Calculated properties

Si(111) with a monolayer of H (one on each outermost Si atom), etch step (*Si)GeH2Cl + HF(g) → *SiH + GeH2ClF(g) (HF breaking the last Ge-Si back bond), 1.15 nm² cell
functional: HSE06-D3(BJ)//r²SCAN+rVV10 with a ωB97M-V cluster correction
remark: r2SCAN+rVV10 missed its lab check on barriers
activation barrier (from the adsorbed state): 2.25 eV
transition-state energy (relative to the separated reactants): 1.98 eV
reverse barrier (from the adsorbed products): 2.18 eV

a-SiO2 surface, OH coverage 4.1 nm⁻², reaction O-H* + (O)2Sn(NMe2)2* → (O)3Sn(NMe2)* + HNMe2 (later ligand exchange; following O-H* + Sn(NMe2)4 → O-Sn(NMe2)3* + HNMe2 and then O-H* + O-Sn(NMe2)3* → (O)2Sn(NMe2)2* + HNMe2; the grafted Sn is bonded to two O of the surface), 1.45 nm² cell
functional: RPBE//r²SCAN+rVV10
remark: r2SCAN+rVV10 missed its lab check on barriers; may be largely strain; one patch of a glass that a learned potential made
activation barrier: 0.81 eV
reverse barrier (from the adsorbed products): 1.10 eV
overall barrier (largest rise from any state to a later one, desorption included): 0.81 eV